Cu(100) carrying one Cl per two surface atoms in fourfold hollows, c(2×2) ordered, reaction HfCl4 → HfCl4 (which only trades Cl with the surface, and is left with no bond to it), 1.01 nm² supercell / r2SCAN+rVV10 / Hf-Cl distance at the transition state (a bond that the reaction breaks) 2.51 Å / lower bound on the transition state's imaginary frequency 21 cm-1 / zero-point correction to the transition-state energy (relative to the separated reactants) 0.02 eV